Simulation summary

crystal  symmetry  method  ΔH_f [eV/atom]
cubic cesium germanium iodide  Pm-3m, No. 221  r2SCAN+rVV10  -0.92
thallium gallium diselenide  I4/mcm, No. 140  r²SCAN  -0.68
SnPt₄  Cmmm, No. 65  GGA-PBE  -0.27
TcTiS₂Br₂  P-1, No. 2  r2SCAN+rVV10  -1.12